First-principles data

| crystal | symmetry | case | method | result |
|---|---|---|---|---|
| Sc₂WO₆ | P321 | element: O | harmonic phonons in HSE06 (as a correction to r2SCAN's) | minimum Γ-point optical mode frequency with the HSE06 hybrid functional (imaginary modes negative) 67 cm^-1; highest Γ-point phonon frequency without LO-TO splitting (HSE06) 870 cm^-1; HSE06 frequency of the lowest cell-doubling zone-boundary mode (imaginary modes shown as negative) 65 cm^-1; largest imaginary phonon frequency (HSE06, given as negative, 0 if none) 0 cm^-1; maximum phonon frequency (HSE06) 870 cm^-1; average phonon frequency (HSE06) 385 cm^-1 |
| BiMg₂O₄ | C2/m | - | HSE06, harmonic | minimum Γ-point optical mode frequency with the HSE06 hybrid functional (imaginary modes negative) 63 cm^-1; highest Γ-point phonon frequency without LO-TO splitting (HSE06) 600 cm^-1; HSE06 frequency of the lowest cell-doubling zone-boundary mode (imaginary modes shown as negative) 36 cm^-1; largest imaginary phonon frequency (HSE06, given as negative, 0 if none) 0 cm^-1; highest phonon wavenumber from the HSE06 hybrid functional 630 cm^-1; average phonon frequency (HSE06) 330.4 cm^-1 |
| MgPtO3 | R-3 | element: O | harmonic phonons in HSE06 (as a correction to r2SCAN's) | minimum Γ-point optical mode frequency with the HSE06 hybrid functional (imaginary modes negative) 191 cm^-1; highest Γ-point phonon frequency without LO-TO splitting (HSE06) 701 cm^-1; HSE06 frequency of the lowest cell-doubling zone-boundary mode (imaginary modes shown as negative) 78 cm^-1; largest imaginary phonon frequency (HSE06, given as negative, 0 if none) 0 cm^-1; maximum phonon frequency (HSE06) 711 cm^-1; average phonon frequency (HSE06) 413 cm^-1 |
| MgNiGe₂O₆ | R3 | element: O | harmonic phonons in HSE06 (as a correction to r2SCAN's, with PBEsol+U's Born charges) | minimum Γ-point optical mode frequency with the HSE06 hybrid functional (imaginary modes negative) 193 cm^-1; highest Γ-point phonon frequency without LO-TO splitting (HSE06) 722 cm^-1; HSE06 frequency of the lowest cell-doubling zone-boundary mode (imaginary modes shown as negative) 117 cm^-1; largest imaginary phonon frequency (HSE06, given as negative, 0 if none) 0 cm^-1; maximum phonon frequency (HSE06) 749 cm^-1; average phonon frequency (HSE06) 419 cm^-1 |
| Sr2Ge | Fm-3m | element: Ge | harmonic phonons in HSE06 (as a correction to r2SCAN's) | minimum Γ-point optical mode frequency with the HSE06 hybrid functional (imaginary modes negative) 120 cm^-1; highest Γ-point phonon frequency without LO-TO splitting (HSE06) 123 cm^-1; HSE06 frequency of the lowest cell-doubling zone-boundary mode (imaginary modes shown as negative) 38 cm^-1; largest imaginary phonon frequency (HSE06, given as negative, 0 if none) 0 cm^-1; maximum phonon frequency (HSE06) 160 cm^-1; average phonon frequency (HSE06) 102 cm^-1 |
| DyInO₃ | Pnma | - | harmonic phonons in HSE06 (as a correction to r2SCAN's) | minimum Γ-point optical mode frequency with the HSE06 hybrid functional (imaginary modes negative) 43 cm^-1; highest Γ-point phonon frequency without LO-TO splitting (HSE06) 643 cm^-1; HSE06 frequency of the lowest cell-doubling zone-boundary mode (imaginary modes shown as negative) -30 cm^-1; largest imaginary phonon frequency (HSE06, given as negative, 0 if none) -30 cm^-1; maximum phonon frequency (HSE06) 654 cm^-1 |